transition-state theory on r2SCAN+rVV10 gives the reaction Mo(PhEt)2 → C16H19Mo* + H* (by C-H scission; Mo(PhEt)2 = bis(ethylbenzene)molybdenum) at a full inhibitor layer of butylphosphonic acid (bound by BuPO3H2 → PC4H10O3* + ½ H2; 5.9 per nm²) on Mo (110), bare (1.54 nm² cell, gas at 10 Pa) (remark: not checked against measurements; from a constrained structure, not a true saddle; the final products' energy is unknown; the inhibitors move aside, over an unknown barrier; with estimated vibrations) a log10 of the net turnover frequency in s⁻¹ at 150 °C, neglecting competing reactions of -123.8, a log10 of the net turnover frequency in s⁻¹ at 250 °C, neglecting competing reactions of -100.6 and a log10 of the net turnover frequency in s⁻¹ at 350 °C, neglecting competing reactions of -84.7. transition-state theory on optB88-vdW//r2SCAN+rVV10 gives the reaction O-H* + Ru(EtCp)2 → O-Ru(EtCp)* + EtCpH (Ru(EtCp)2 = bis(ethylcyclopentadienyl)ruthenium) at a full inhibitor layer of butanoic acid (bound by nPrCOOH + OH* → C4H7O2* + H2O; 3.4 per nm²) on amorphous SiO2 with 4.1 OH per nm² (1.45 nm² cell, gas at 10 Pa) (remark: not checked against measurements; a higher saddle may lie on the way; one patch of a glass that a learned potential made; the slab has a lower form; with estimated vibrations) a log10 of the net turnover frequency in s⁻¹ at 150 °C, neglecting competing reactions of -37.2, a log10 of the net turnover frequency in s⁻¹ at 250 °C, neglecting competing reactions of -30.7 and a log10 of the net turnover frequency in s⁻¹ at 350 °C, neglecting competing reactions of -26.3. transition-state theory on HSE06-D3(BJ)//r2SCAN+rVV10 gives the reaction Si-H* + BuSH → Si-SBu* + H2 (BuSH = butanethiol) on Si(100)-(2×1):H with one H per dimer atom (1.18 nm² cell, gas at 10 Pa) (remark: r2SCAN+rVV10 missed its lab check on sticking probabilities; with estimated vibrations) a log10 of the net turnover frequency in s⁻¹ at 150 °C, neglecting competing reactions of -14.9, a log10 of the net turnover frequency in s⁻¹ at 250 °C, neglecting competing reactions of -12.1, a log10 of the net turnover frequency in s⁻¹ at 350 °C, neglecting competing reactions of -10.3 and a log10 of the net turnover frequency in s⁻¹ at 450 °C, neglecting competing reactions of -8.9. transition-state theory on r2SCAN+rVV10 gives the reaction Si(nBu)(OH)3 → C4H11O3Si* + H* (by O-H scission; Si(nBu)(OH)3 = butyltrihydroxysilane) on bare Cu(111) (0.88 nm² cell, gas at 10 Pa) (remark: this method missed its lab check on sticking probabilities; assumes that the H is carried off; crowded by its periodic images) a log10 of the net turnover frequency in s⁻¹ at 150 °C, neglecting competing reactions of 2.5, a log10 of the net turnover frequency in s⁻¹ at 250 °C, neglecting competing reactions of 1.7, a log10 of the net turnover frequency in s⁻¹ at 350 °C, neglecting competing reactions of 1.2 and a log10 of the net turnover frequency in s⁻¹ at 450 °C, neglecting competing reactions of 0.8. transition-state theory on rev-vdW-DF2//r2SCAN+rVV10 predicts that the reaction Mo(CO)6 → MoC6O6(NH2)* (in which the surface's Si-N bond parts, with what it took from the surface in brackets) at a full inhibitor layer of trichloro(propyl)silane (bound by Si(nPr)Cl3 + H* → SiC3H7Cl2* + HCl; 2.6 per nm²), less one molecule per cell, on a-Si₃N₄ with 4.3 NH₂/nm² and 4.3 NH/nm² (1.16 nm² cell, gas at 10 Pa) (remark: not checked against measurements; from a constrained structure, not a true saddle; its edge-sharing tetrahedra may be unusually reactive; one patch of a glass that a learned potential made; the product can fall back, so it assumes a further step that takes 1 s; the slab has a lower form; with estimated vibrations) has a log10 of the net turnover frequency in s⁻¹ at 150 °C, neglecting competing reactions of -20.9, a log10 of the net turnover frequency in s⁻¹ at 250 °C, neglecting competing reactions of -18.1 and a log10 of the net turnover frequency in s⁻¹ at 350 °C, neglecting competing reactions of -17.3. transition-state theory on rev-vdW-DF2//r2SCAN+rVV10 gives the reaction [C4H12NSi]* + Ta(NMe2)5 → NMe2* + [C4H12NSi]Ta(NMe2)4* (Ta(NMe2)5 = pentakis(dimethylamido)tantalum) at a full inhibitor layer of bis(dimethylamino)dimethylsilane (bound by SiMe2(NMe2)2 → SiC4H12N* + C2H6N*; 1.3 per nm²) on W (110), bare (1.48 nm² cell, gas at 10 Pa) (remark: not checked against measurements; from a constrained structure, not a true saddle; the final products' energy is unknown; with estimated vibrations) a log10 of the net turnover frequency in s⁻¹ at 150 °C, neglecting competing reactions of -52.3, a log10 of the net turnover frequency in s⁻¹ at 250 °C, neglecting competing reactions of -43.5 and a log10 of the net turnover frequency in s⁻¹ at 350 °C, neglecting competing reactions of -37.5. transition-state theory on r2SCAN+rVV10 gives the reaction GeH4 → GeH3* + H* on amorphous HfO2 with 6.7 OH per nm² (1.19 nm² cell, gas at 10 Pa) (remark: this method missed its lab check on sticking probabilities; one patch of a glass that a learned potential made; the product can fall back, so it assumes a further step that takes 1 s; the product is barely a minimum; with estimated vibrations) a log10 of the net turnover frequency in s⁻¹ at 150 °C, neglecting competing reactions of -25.1, a log10 of the net turnover frequency in s⁻¹ at 250 °C, neglecting competing reactions of -22.9, a log10 of the net turnover frequency in s⁻¹ at 350 °C, neglecting competing reactions of -21.4 and a log10 of the net turnover frequency in s⁻¹ at 450 °C, neglecting competing reactions of -20.3. transition-state theory on optB88-vdW//r2SCAN+rVV10 predicts that the reaction Hf(NEtMe)4 → C12H31HfN4* + H* (by C-H scission; Hf(NEtMe)4 = tetrakis(ethylmethylamido)hafnium) at a full inhibitor layer of bis(dimethylamino)dimethylsilane (bound by SiMe2(NMe2)2 → SiC6H17N2* + ½ H2; 1.9 per nm²), less one molecule per cell, on Ru (0001), bare (1.57 nm² cell, gas at 10 Pa) (remark: not checked against measurements; assumes that the H is carried off; with estimated vibrations) has a log10 of the net turnover frequency in s⁻¹ at 150 °C, neglecting competing reactions of 1.1, a log10 of the net turnover frequency in s⁻¹ at 250 °C, neglecting competing reactions of 0.5 and a log10 of the net turnover frequency in s⁻¹ at 350 °C, neglecting competing reactions of -0.7. transition-state theory on optB88-vdW//r2SCAN+rVV10 predicts that the reaction [C5H7O2]* + Hf(NMe2)4 → NMe2* + [C5H7O2]Hf(NMe2)3* (Hf(NMe2)4 = tetrakis(dimethylamido)hafnium) at a full inhibitor layer of acetylacetone (enol) (bound by Hacac + OH* → C5H7O2* + H2O; 3.0 per nm²) on hydroxylated monoclinic ZrO2(-111), with 4.5 bridging OH per nm² (1.33 nm² cell, gas at 10 Pa) (remark: not checked against measurements; from a constrained structure, not a true saddle; the final products' energy is unknown; with estimated vibrations) has a log10 of the net turnover frequency in s⁻¹ at 150 °C, neglecting competing reactions of -48.9, a log10 of the net turnover frequency in s⁻¹ at 250 °C, neglecting competing reactions of -41.2 and a log10 of the net turnover frequency in s⁻¹ at 350 °C, neglecting competing reactions of -35.9. transition-state theory on optB88-vdW//r2SCAN+rVV10 gives the reaction GaCl3 → GaCl2* + Cl* on bare TiN(100) surface (1.16 nm² cell, gas at 10 Pa) (remark: r2SCAN+rVV10 missed its lab check on sticking probabilities; a higher saddle may lie on the way; other bonds change too; the adsorbed molecule has a nearly broken bond; the product can fall back, so it assumes a further step that takes 1 s; the saddle may be that of another motion) a log10 of the net turnover frequency in s⁻¹ at 150 °C, neglecting competing reactions of -0.5, a log10 of the net turnover frequency in s⁻¹ at 250 °C, neglecting competing reactions of -0.5, a log10 of the net turnover frequency in s⁻¹ at 350 °C, neglecting competing reactions of -0.5 and a log10 of the net turnover frequency in s⁻¹ at 450 °C, neglecting competing reactions of -0.4. transition-state theory on rev-vdW-DF2//r2SCAN+rVV10 predicts that the reaction [C5H7O2]* + HfCl4 → Cl* + [C5H7O2]HfCl3* at a full inhibitor layer of acetylacetone (enol) (bound by Hacac + OH* → C5H7O2* + H2O; 2.8 per nm²) on Cu₂O(100) model of the Cu native oxide, with 5.6 bridging OH sites per nm² (1.43 nm² cell, gas at 10 Pa) (remark: not checked against measurements; a product has no bond to the surface, and might desorb; from a constrained structure, not a true saddle; other bonds change too; the product can fall back, so it assumes a further step that takes 1 s; with estimated vibrations) has a log10 of the net turnover frequency in s⁻¹ at 150 °C, neglecting competing reactions of -3.2, a log10 of the net turnover frequency in s⁻¹ at 250 °C, neglecting competing reactions of -3.6 and a log10 of the net turnover frequency in s⁻¹ at 350 °C, neglecting competing reactions of -4.9. transition-state theory on HSE06-D3(BJ)//r2SCAN+rVV10 gives the reaction MoCl5 → MoCl4* + Cl* at a full inhibitor layer of 1,3-diisopropylimidazol-2-ylidene (bound by IiPr → IiPr*; 0.9 per nm²) on non-crystalline Al₂O₃ with 7.2 surface OH groups per square nanometer (1.11 nm² cell, gas at 10 Pa) (remark: not checked against measurements; a product has no bond to the surface, and might desorb; a surface atom is drawn up, over an unknown barrier; from a constrained structure, not a true saddle; one patch of a glass that a learned potential made; the product can fall back, so it assumes a further step that takes 1 s; the slab has a lower form; with estimated vibrations) a log10 of the net turnover frequency in s⁻¹ at 250 °C, neglecting competing reactions of 3.3, a log10 of the net turnover frequency in s⁻¹ at 400 °C, neglecting competing reactions of 4.0 and a log10 of the net turnover frequency in s⁻¹ at 550 °C, neglecting competing reactions of 1.9. transition-state theory on optB88-vdW//r2SCAN+rVV10 gives the reaction O-H* + Ru(tmm)(CO)3 → O-Ru(CO)3(tmm·H)* (Ru(tmm)(CO)3 = tricarbonyl(trimethylenemethane)ruthenium) at a full inhibitor layer of (dimethylamino)trimethylsilane (bound by SiMe3(NMe2) + H* → SiC3H9* + C2H7N; 2.7 per nm²), less one molecule per cell, on amorphous WO₃ with 4.1 OH/nm² (model of the native oxide on W) (1.46 nm² cell, gas at 10 Pa) (remark: not checked against measurements; a higher saddle may lie on the way; no saddle was found; one patch of a glass that a learned potential made; the product can fall back, so it assumes a further step that takes 1 s; the products lie above the transition state; with estimated vibrations) a log10 of the net turnover frequency in s⁻¹ at 150 °C, neglecting competing reactions of -27.0, a log10 of the net turnover frequency in s⁻¹ at 250 °C, neglecting competing reactions of -24.5 and a log10 of the net turnover frequency in s⁻¹ at 350 °C, neglecting competing reactions of -22.8. transition-state theory on HSE06-D3(BJ)//r2SCAN+rVV10 predicts that the reaction Ge-H* + SiH3Cl → Ge-SiH2Cl* + H2 on Ge(100)-(2×1):H with one H per dimer atom (1.28 nm² cell, gas at 10 Pa) (remark: r2SCAN+rVV10 missed its lab check on sticking probabilities; with estimated vibrations) has a log10 of the net turnover frequency in s⁻¹ at 150 °C, neglecting competing reactions of -17.3, a log10 of the net turnover frequency in s⁻¹ at 250 °C, neglecting competing reactions of -13.8, a log10 of the net turnover frequency in s⁻¹ at 350 °C, neglecting competing reactions of -11.4 and a log10 of the net turnover frequency in s⁻¹ at 450 °C, neglecting competing reactions of -9.6. transition-state theory on HSE06-D3(BJ)//r2SCAN+rVV10 predicts that the reaction O-[C4H12NSi]* + Ru(EtCp)2 → O-Ru(EtCp)* + [C4H12NSi]EtCp* (Ru(EtCp)2 = bis(ethylcyclopentadienyl)ruthenium) at a full inhibitor layer of bis(dimethylamino)dimethylsilane (bound by SiMe2(NMe2)2 + H* → SiC4H12N* + C2H7N; 2.0 per nm²), less one molecule per cell, on non-crystalline TiO₂ with 4.1 surface OH groups per square nanometer (1.46 nm² cell, gas at 10 Pa) (remark: not checked against measurements; an unconfirmed saddle; one patch of a glass that a learned potential made; the product can fall back, so it assumes a further step that takes 1 s; with estimated vibrations) has a log10 of the net turnover frequency in s⁻¹ at 150 °C, neglecting competing reactions of -38.7, a log10 of the net turnover frequency in s⁻¹ at 250 °C, neglecting competing reactions of -34.1 and a log10 of the net turnover frequency in s⁻¹ at 350 °C, neglecting competing reactions of -31.0. transition-state theory on r2SCAN+rVV10 predicts that the reaction SiMe3(NMe2) → SiMe3* + NMe2* (SiMe3(NMe2) = (dimethylamino)trimethylsilane) on wurtzite CoO(0001) with 5.7 bridging OH per nm² (a model of cobalt's native oxide) (1.40 nm² cell, gas at 10 Pa) (remark: this method missed its lab check on sticking probabilities; a higher saddle may lie on the way; no saddle was found; the product can fall back, so it assumes a further step that takes 1 s; with estimated vibrations) has a log10 of the net turnover frequency in s⁻¹ at 150 °C, neglecting competing reactions of -2.4, a log10 of the net turnover frequency in s⁻¹ at 250 °C, neglecting competing reactions of -4.7, a log10 of the net turnover frequency in s⁻¹ at 350 °C, neglecting competing reactions of -6.2 and a log10 of the net turnover frequency in s⁻¹ at 450 °C, neglecting competing reactions of -7.3. transition-state theory on r2SCAN+rVV10 gives the reaction N-H* + MoOF4 → N-MoOF3* + HF on AlN(0001) with 75% of the surface Al atoms bearing NH₂ and 25% bearing NH₃ (1.00 nm² cell, gas at 10 Pa) (remark: this method missed its lab check on sticking probabilities; an unconfirmed saddle; includes a surface proton's move; other bonds change too; the polar slab has an unscreened field; the saddle may be that of another motion; with estimated vibrations) a log10 of the net turnover frequency in s⁻¹ at 150 °C, neglecting competing reactions of 3.4, a log10 of the net turnover frequency in s⁻¹ at 250 °C, neglecting competing reactions of 2.8, a log10 of the net turnover frequency in s⁻¹ at 350 °C, neglecting competing reactions of 2.4 and a log10 of the net turnover frequency in s⁻¹ at 450 °C, neglecting competing reactions of 2.1. transition-state theory on rev-vdW-DF2//r2SCAN+rVV10 predicts that the reaction butanal → C4H7O* + H* (as an enolate) on native oxide of molybdenum, modeled as amorphous MoO₃ with 4.1 OH per nm² (1.46 nm² cell, gas at 10 Pa) (remark: this method missed its lab check on sticking probabilities; a by-product's leaving isn't counted; one patch of a glass that a learned potential made; the product can fall back, so it assumes a further step that takes 1 s; with estimated vibrations) has a log10 of the net turnover frequency in s⁻¹ at 150 °C, neglecting competing reactions of -9.9, a log10 of the net turnover frequency in s⁻¹ at 250 °C, neglecting competing reactions of -10.8, a log10 of the net turnover frequency in s⁻¹ at 350 °C, neglecting competing reactions of -11.4 and a log10 of the net turnover frequency in s⁻¹ at 450 °C, neglecting competing reactions of -11.9. transition-state theory on r2SCAN+rVV10 gives the reaction Ru(EtCp)2 → C14H17Ru* + H* (by C-H scission; Ru(EtCp)2 = bis(ethylcyclopentadienyl)ruthenium) at a full inhibitor layer of acetylacetone (enol) (bound by Hacac → C5H7O2* + ½ H2; 2.7 per nm²), less one molecule per cell, on bare Co(0001) (1.47 nm² cell, gas at 10 Pa) (remark: not checked against measurements; an unconfirmed saddle; assumes that the H is carried off; the inhibitors move aside, over an unknown barrier; with estimated vibrations) a log10 of the net turnover frequency in s⁻¹ at 150 °C, neglecting competing reactions of 2.3, a log10 of the net turnover frequency in s⁻¹ at 250 °C, neglecting competing reactions of 1.6 and a log10 of the net turnover frequency in s⁻¹ at 350 °C, neglecting competing reactions of 1.2.